First-principles data

compound; system; functional; remark; result
amorphous SiO2 surface with an OH density of 4.1 nm⁻²; "reaction O-H* + Ir(MeCp)(chd) → O-Ir(MeCp)(chd·H)* (Ir(MeCp)(chd) = (1,3-cyclohexadiene)(methylcyclopentadienyl)iridium) at a full inhibitor layer of (dimethylamino)trimethylsilane (bound by SiMe3(NMe2) + H* → SiC3H9* + C2H7N; 2.8 per nm²), 10 Pa gas pressure, 1.45 nm² cell"; transition-state theory on optB88-vdW//r2SCAN+rVV10; "not checked against measurements; from a constrained structure, not a true saddle; one patch of a glass that a learned potential made; the slab has a lower form; with estimated vibrations"; log10 of the forward rate constant from the adsorbed state (s⁻¹) at 250 °C -39.8
a-HfO2 (F coverage: 6.7 nm⁻²); "reaction [C4H9S]* + Ru(tmm)(CO)3 → [C4H9S]Ru(tmm)(CO)2* + CO (Ru(tmm)(CO)3 = tricarbonyl(trimethylenemethane)ruthenium) at a full inhibitor layer of butanethiol (bound by BuSH + F* → C4H9S* + HF; 4.2 per nm²), less one molecule per cell,, 1.19 nm² periodic slab model"; optB88-vdW//r2SCAN+rVV10; "not checked against measurements; one patch of a glass that a learned potential made; the slab has a lower form"; ΔE, separated reactants → adsorbed products 0.51 eV
TiN (100), bare; "Mo(CO)6 adsorbed on a full inhibitor layer of butylphosphonic acid (bound by BuPO3H2 → PC4H10O3* + ½ H2; 5.6 per nm²), less one molecule per cell,, 1.78 nm² periodic slab model"; optB88-vdW//r2SCAN+rVV10; "not checked against measurements; its electronic state is in doubt"; non-dissociative adsorption energy (negative if bound) -0.73 eV
bare Cu(111) surface; "reaction [C6H5N]H* + SiH2(NEt2)2 → [C6H5N]SiH2(NEt2)* + HNEt2 (SiH2(NEt2)2 = bis(diethylamino)silane) at a full inhibitor layer of aniline (bound by aniline → C6H6N* + ½ H2; 5.4 per nm²), less one molecule per cell,, 10 Pa gas pressure, 1.48 nm² cell"; transition-state theory on optB88-vdW//r2SCAN+rVV10; "not checked against measurements; a higher saddle may lie on the way; an unconfirmed saddle; with estimated vibrations"; "common logarithm of the net per-site reaction rate in s⁻¹ at 150 °C, competition from other reactions ignored -23.4; common logarithm of the net per-site reaction rate in s⁻¹ at 250 °C, competition from other reactions ignored -19.4; common logarithm of the net per-site reaction rate in s⁻¹ at 350 °C, competition from other reactions ignored -16.7"
bare Ru(0001) surface; "reaction Hf(NMe2)4 → C8H23HfN4* + H* (by C-H scission; Hf(NMe2)4 = tetrakis(dimethylamido)hafnium) at a full inhibitor layer of 1-octanethiol (bound by OctSH → C8H17S* + ½ H2; 5.7 per nm²), less one molecule per cell,, 1.57 nm² periodic slab model"; rev-vdW-DF2//r2SCAN+rVV10; "not checked against measurements; from a constrained structure, not a true saddle; the reference layer relaxed to a lower form"; "ΔE‡ relative to the separated reactants 2.91 eV; activation energy E_a referenced to the adsorbed state 3.46 eV; ΔE_TS = E_TS(with inhibitor) − E_TS(without inhibitor), best site on each surface 5.74 eV"
bare W(110) surface; "reaction Ru(EtCp)2 → C14H17Ru* + H* (by C-H scission; Ru(EtCp)2 = bis(ethylcyclopentadienyl)ruthenium) at a full inhibitor layer of aniline (bound by aniline → C6H6N* + ½ H2; 2.7 per nm²), less one molecule per cell,, 1.48 nm² periodic slab model"; optB88-vdW//r2SCAN+rVV10; "not checked against measurements; a higher saddle may lie on the way; a spectator ligand has slipped on or left its metal; an unconfirmed saddle"; "ΔE‡ relative to the separated reactants -0.23 eV; activation energy E_a referenced to the adsorbed state 0.95 eV; ΔE_TS = E_TS(with inhibitor) − E_TS(without inhibitor), best site on each surface 2.89 eV"
wurtzite CoO(0001) with 5.7 bridging OH per nm² (a model of cobalt's native oxide); "reaction O-H* + Ru(EtCp)2 → O-Ru(EtCp)* + EtCpH (Ru(EtCp)2 = bis(ethylcyclopentadienyl)ruthenium) at a full inhibitor layer of 3-hexyne (bound by hexyne + H* → C6H11*; 2.8 per nm²), 1.40 nm² cell"; HSE06-D3(BJ)//r2SCAN+rVV10; "not checked against measurements; from a constrained structure, not a true saddle"; "ΔE‡ relative to the separated reactants 7.31 eV; activation energy E_a referenced to the adsorbed state 7.96 eV; ΔE_TS = E_TS(with inhibitor) − E_TS(without inhibitor), best site on each surface 6.14 eV"